According to r2SCAN+rVV10, a sheet of WMo2ReS8 has an electron work function of 4.2 eV.
At the r2SCAN+rVV10 level, monoclinic Co6Al5Ga3 (space group No. 6) (Pm configuration, 50% heteroatomic pairs) shows a density of states within about 0.4 eV of the Fermi energy of 0.663 states/eV per atom.
According to MS2, Ca4Hf3O10 (space group I4/mmm) (remark: doubtful: it includes the strain energy of another functional's geometry) has a formation energy of -3.4 eV atom⁻¹.
At the PET-OMat-S+D3(BJ) (machine-learned potential) level, C18H12P4 (space group P-1) shows a volume of 12 Å³/atom.